Simulation summary

| formula | symmetry | system | functional | remark | result |
|---|---|---|---|---|---|
| TiSeTe | P$\bar{6}$m2, #187 | - | DFT (LDA) | - | N(E) within ~0.4 eV of E$_{F}$ 0.691 states/eV per atom |
| WHfMoReSe$_{8}$ | Pmm2, #25 | - | PBE+D3(BJ) | - | N(E) within ~0.4 eV of E$_{F}$ 0.436 states/eV per atom; spin polarization around the Fermi energy 3.04 %; enthalpy of mixing ΔH$_{mix}$ from the Pmm2 end members WMo$_{2}$ReSe$_{8}$ and WHf$_{2}$ReSe$_{8}$ 39.36 meV atom⁻¹ |
| Ti$_{3}$C$_{2}$F | P$\bar{4}$m2, #115 | N$_{C}$ defect, 12.5% N | DFT-r2SCAN | - | N(E) within ~0.4 eV of E$_{F}$ 0.644 states/eV per atom |
| C15 Laves phase BaPd$_{2}$ | - | neutral v$_{Ba}$ defect, 24-atom cell | DFT (LDA) | - | N(E) within ~0.4 eV of E$_{F}$ 0.335 states/eV per atom |
| Hf$_{3}$Co$_{2}$Si$_{3}$ | Cmcm, #63 | - | DFT (LDA) | - | N(E) within ~0.4 eV of E$_{F}$ 0.723 states/eV per atom |
| GST-124 | R$\bar{3}$m, #166 | - | DFT-PBEsol | - | N(E) within ~0.4 eV of E$_{F}$ 0.436 states/eV per atom |
| IrCoNiAl$_{3}$ | P4mm, #99 | - | DFT-r2SCAN | - | N(E) within ~0.4 eV of E$_{F}$ 0.300 states/eV per atom; spin polarization around the Fermi energy 20.30 %; highest spin moment of any atom 0.781 Bohr magnetons |
| ordered Sn$_{0.25}$Ge$_{0.75}$ | Fmm2, #42 | neutral v$_{Sn}$ defect, 32-atom cell | LAK | - | N(E) within ~0.4 eV of E$_{F}$ 0.198 states/eV per atom |
| Si$_{3}$C | P$\bar{4}$m2, #115 | Ga$_{Si}$ defect (next to 4 Si), under +1.2% of biaxial strain in the (001) plane, 1 in 24 | DFT-PBEsol | - | N(E) within ~0.4 eV of E$_{F}$ 0.184 states/eV per atom |
| TiVS$_{4}$ | P$\bar{3}$m1, #164 | under -2.4% of biaxial strain in the (0001) plane | DFT (LDA) | - | N(E) within ~0.4 eV of E$_{F}$ 0.465 states/eV per atom |
| IrCoSi4 | R-3m | - | r2SCAN+rVV10 | - | N(E) within ~0.4 eV of E$_{F}$ 0.309 states/eV per atom |
| germanium | I4$_{1}$/amd, #141 | under +0.5% of biaxial strain in the (001) plane | DFT-PBEsol | - | N(E) within ~0.4 eV of E$_{F}$ 0.037 states/eV per atom |
| Ba$_{4}$Zr$_{2}$TiNbO$_{12}$ | I4/mmm, #139 | - | PBEsol+U | doubtful | N(E) within ~0.4 eV of E$_{F}$ 0.176 states/eV per atom |
| CaAg | Cmcm, #63 | neutral Ag$_{Ca}$ defect, 24-atom cell | DFT-PBE | - | N(E) within ~0.4 eV of E$_{F}$ 0.502 states/eV per atom |
| dihafnium silicide | I4/mcm, #140 | neutral H$_{i}$ defect, 24-atom cell | DFT (LDA) | - | N(E) within ~0.4 eV of E$_{F}$ 0.408 states/eV per atom |
| HfOTe | P3m1, #156 | N$_{O}$ defect, 16.7% N | DFT-r2SCAN | - | N(E) within ~0.4 eV of E$_{F}$ 0.125 states/eV per atom |
| Pt4SSe6Te | P3m1 | - | PBE+D3(BJ) | - | N(E) within ~0.4 eV of E$_{F}$ 0.279 states/eV per atom |
| hcp metallic silver | P6$_{3}$/mmc, #194 | - | vdW-DF-C09 | - | N(E) within ~0.4 eV of E$_{F}$ 0.282 states/eV per atom |
| Au$_{2}$In$_{3}$Sb | R3m, #160 | Ag$_{Au}$ defect (next to 5 In and 3 Sb), 1 in 8 | DFT-PBEsol | - | N(E) within ~0.4 eV of E$_{F}$ 0.370 states/eV per atom |
| SrCd | Pm$\bar{3}$m, #221 | - | DFT (LDA) | - | N(E) within ~0.4 eV of E$_{F}$ 0.680 states/eV per atom |
| NaAu2 | Fd-3m | Ag substituting for Au, 1 in 16 | rSCAN | doubtful: the k-mesh, or the interpolation on it, may be too coarse | N(E) within ~0.4 eV of E$_{F}$ 0.253 states/eV per atom |
| TaNb2AlCN3 | Pmm2 | - | DFT-PBE | - | N(E) within ~0.4 eV of E$_{F}$ 0.349 states/eV per atom |
| Al$_{2}$Cu | Immm, #71 | - | DFT-PBEsol | - | N(E) within ~0.4 eV of E$_{F}$ 0.348 states/eV per atom |
| ThNi | Pnma, #62 | - | DFT-r2SCAN | - | N(E) within ~0.4 eV of E$_{F}$ 0.849 states/eV per atom |
| CdO | Fm-3m | neutral O vacancy, 32-atom cell | PBE+U | - | N(E) within ~0.4 eV of E$_{F}$ 0.037 states/eV per atom |
| Co3NiSi8 | I4/mmm | - | DFT-PBE | - | N(E) within ~0.4 eV of E$_{F}$ 0.274 states/eV per atom |
| Li$_{2}$AgAl | F$\bar{4}$3m, #216 | - | DFT-r2SCAN | - | N(E) within ~0.4 eV of E$_{F}$ 0.320 states/eV per atom |
| titanium(III) nitride | P6$_{3}$/mmc, #194 | - | SCAN | - | N(E) within ~0.4 eV of E$_{F}$ 0.345 states/eV per atom |
| TiTaCN | R3m | Bi substituting for Ti, 1 in 13 | DFT-PBEsol | - | N(E) within ~0.4 eV of E$_{F}$ 0.324 states/eV per atom |
| InGaBi2 | R3m | Se substituting for Bi (next to 3 Ga and 1 In), 7.14% Se | LAK | - | N(E) within ~0.4 eV of E$_{F}$ 0.127 states/eV per atom |
| Ge$_{5}$C | P$\bar{1}$, #2 | neutral v$_{C}$ defect, 24-atom cell | DFT-PBE | - | N(E) within ~0.4 eV of E$_{F}$ 0.195 states/eV per atom |
| NbMoS$_{2}$Se$_{2}$ | P$\bar{6}$m2, #187 | neutral v$_{Se}$ defect, 24-atom cell | PBE+D3(BJ) | doubtful | N(E) within ~0.4 eV of E$_{F}$ 0.468 states/eV per atom |